First-principles data

According to transition-state theory on r2SCAN+rVV10, the reaction SiCl4(g) → SiCl3* + Cl* (dissociative adsorption) at two neighbouring atoms of a step's edge (bare Si and bare Si) on otherwise H-covered Si(001)-2×1 with unrebonded SB steps (4.73 nm² cell) (remark: this method missed its lab check on barriers; a spin crossing wasn't calculated) has a common logarithm of the barrier-crossing frequency per free site, in s⁻¹, from the gas at 1 Torr and 400 °C of -3.1, a common logarithm of the barrier-crossing frequency per free site, in s⁻¹, from the gas at 1 Torr and 600 °C of -1.9, a common logarithm of the barrier-crossing frequency per free site, in s⁻¹, from the gas at 1 Torr and 800 °C of -1.1, a common logarithm of the barrier-crossing frequency per free site, in s⁻¹, from the gas at 1 Torr and 1000 °C of -0.5, a log10 of the rate constant in s⁻¹ from the adsorbed state at 400 °C of 5.3 and a log10 of the rate constant in s⁻¹ from the adsorbed state at 600 °C of 6.9.
According to transition-state theory on rev-vdW-DF2//r2SCAN+rVV10, the reaction O-Hf(C5H5)(NMe2)2* + H2O → O-Hf(NMe2)2(OH)* + CpH (co-reactant's ligand exchange; following O-H* + HfCp(NMe2)3 → O-Hf(C5H5)(NMe2)2* + HNMe2; the grafted Hf is bonded to one O of the surface) on SiO2(101) surface (α-cristobalite) bearing 4.9 OH/nm² as single silanols (1.63 nm² slab cell) (remark: r2SCAN+rVV10 missed its lab check on barriers; a higher saddle may lie on the way) has a common logarithm of the barrier-crossing frequency per free site, in s⁻¹, from the gas at 1 Torr and 100 °C of -0.5, a common logarithm of the barrier-crossing frequency per free site, in s⁻¹, from the gas at 1 Torr and 200 °C of 0.1, a common logarithm of the barrier-crossing frequency per free site, in s⁻¹, from the gas at 1 Torr and 300 °C of 0.5, a common logarithm of the barrier-crossing frequency per free site, in s⁻¹, from the gas at 1 Torr and 400 °C of 0.8, a log10 of the rate constant in s⁻¹ from the adsorbed state at 100 °C of 1.6 and a log10 of the rate constant in s⁻¹ from the adsorbed state at 200 °C of 4.1.